{"formula": "B2AlN3", "sg": "I-4m2", "xc": "PBEsol0", "computed minimum vertical band gap [eV]": 5.624}
{"formula": "Pb3Hf2S7", "sg": "I4/mmm", "xc": "r2SCANh", "computed minimum vertical band gap [eV]": 2.053}
{"formula": "ZrSeTe", "case": "2D form", "xc": "HSE", "computed minimum vertical band gap [eV]": 1.476}
{"formula": "wurtzite zinc oxide", "sg": "P63mc", "case": "biaxially strained by +1.5% in the (0001) plane", "xc": "GW (G0W0@PBEsol)", "computed minimum vertical band gap [eV]": 2.051, "measured": "unstrained ZnO (P63mc): band gap = 3.2 eV (300 K)"}